DFT results

compound, space group, system, theory, remark, result
Al1 Ga2 N3, P6₃mc, +2.25% shear strain between [0001] and [11-20], PBE+D4, -, hole eff. mass (directional harmonic avg.) 0.555 mₑ
Ba1 O6 Sr1 Zr2, Amm2, -, DFT-PBE, -, calculated smallest direct gap 3.581 eV
CdSn2ZnO4, Imm2, -, MACE-MPA-0+D3(BJ) (machine-learned potential), -, ΔH_f -1.25 eV atom⁻¹
Ge2 Pb2 S1 Se2 Te1, Pm, -, rVV10, -, atomic volume 28.7 A^3/atom
B3 In1 N4, P-6m2, -, PBE+D3(BJ), -, atomic volume 11.9 A^3/atom
SnSTe, -, sheet, DFT-PBE, doubtful, work function φ 5.53 eV
Ge1 Ni2 Si1, P2₁/m, +0.8% biaxial strain in the (100) plane, RPBE, doubtful, strain energy E_s 0.770 meV per atom
Ge3 Si7 W5, Fmm2, +0.75% biaxial strain in the (001) plane, DFT-PBE, -, atomic volume 14.4 A^3/atom
Fe1 Mn1 Ni3 Pd3, P-4m2, -, SevenNet-l3i5 (machine-learned potential), -, atomic volume 13.1 A^3/atom
WS3, Pm-3m, "+2.4% biaxial strain in the (111) plane, other dimensions held", DFT-PBEsol, without LO-TO splitting, top zone-centre optical mode 331 cm-1
Co1 Fe2 Mn1 Ni8, Pmm2, +0.8% biaxial strain in the (010) plane, DFT-PBE, -, largest Co–ligand distance in the first coordination shell 2.559 angstrom; strain perpendicular to the (010) plane -0.851 %
Al4 S1 Se3, P3m1, -, PET-MAD-S 1.6+D3(BJ) (machine-learned potential), -, atomic volume 24.1 A^3/atom
Mg1 Nb2 O9 Sr3, P-3m1, -0.5% uniaxial strain along [11-20], SCAN, doubtful: it includes the strain energy of another functional's geometry, strain energy E_s -0.116 meV per atom
O5 Pb1 W1, I4mm, -, HSE06@PBE, -, calculated smallest direct gap 2.582 eV
ScInN2, P3m1, -, DFT-PBEsol, -, ε_s 42.6
Ni6 Sb1 Te2, I4mm, -1% biaxial strain in the (110) plane, PET-MAD-S 1.6 (machine-learned potential), -, atomic volume 15.1 A^3/atom